{"compound": "Mo(110)-(2×1) with 0.5 ML of O in threefold hollow sites", "system": "surface Mo atom (bonded to 2 O and 10 Mo, and to N of the adsorbate; 1.0 Å below the adsorbate-free surface's top heavy atom) beside intact adsorbed ZrCp(NMe2)3, adsorbed at an areal density of 0.89/nm²", "method": "r²SCAN on r²SCAN+rVV10 geometries", "remark": "at best metastable, as a reacted form is lower", "ground-state Bader charge of Mo [e]": 0.69, "Bader charge of Mo with the core hole (hole charge included) [e]": 0.23}